First-principles data

1. CoAuSn6 (R-3), Au-site Ag (Ag_Au), 1 out of 4: DFT (LDA) density of states within about 0.4 eV of the Fermi level 0.541 states/eV per atom